We ran r²SCAN with spin–orbit coupling on CsNa<sub>2</sub>BN<sub>2</sub> in #139 and found that its hole-band spin splitting is 0.00 meV, its linear spin-splitting coefficient for holes is 0.00 eV Å, its conduction-band spin splitting is 0.00 meV and its conduction-band spin-splitting constant α is 0.00 eV Å.

We ran r2SCAN meta-GGA on Er3Pd20P6 in Fm-3m and found that its avg. Bader vol. (Er) is 14.7 Å³, its avg. Bader vol. (Pd) is 16.5 Å³ and its avg. Bader vol. (P) is 12.3 Å³.

When NiPtZn<sub>2</sub> in #123 is calculated with r2SCAN meta-GGA, the ΔH<sub>f</sub> is -0.44 eV/atom.

We ran r2SCAN meta-GGA on Ru2O2F3 in C2/c and found that its elastic constant C<sub>46</sub> is -41.4 GPa.